First-principles data

Calculations on interstitial H near the interface of SiO2 on relaxed Si0.25Ge0.75(001) (1.0 Å into amorphous SiO$_{2}$ from interface 2, bonded to 1 Ge + 1 Si at charge +1 and to 1 Si at charge -1) with HISS (remark: one site in one model; a metastable level in HSE06; its depth differs with its charge; the same calculation in HSE06 missed its lab check) yield a transition level above valence band of Si0.25Ge0.75 (0/-1) of 0.68 eV.